First-principles data

## tetragonal YLiS2 (I4_1/amd, tetragonal), (100) surface, 10.8 Å film
HISS results
remark: doubtful: it includes the strain energy of another functional's geometry
specific surface energy: 0.51 J/m2

## Ba2Cu3O5 (Immm), (010) surface, 3.9 Å film
MACE-MPA-0 (machine-learned potential) results
specific surface energy: 0.48 J/m2

## Ag7Cu3 (P4/mmm), (110) surface, 4.0 Å film
r2SCAN meta-GGA results
specific surface energy: 1.14 J/m2

## Ba3As (R-3m), (11-20) surface, 9.2 Å film
HSE06 hybrid DFT results
remark: doubtful: it includes the strain energy of another functional's geometry
specific surface energy: 0.40 J/m2